First-principles data

Be3ZnSe4 (#215) / r2SCAN+rVV10 / shear modulus 47 GPa / elastic modulus (E) 118 GPa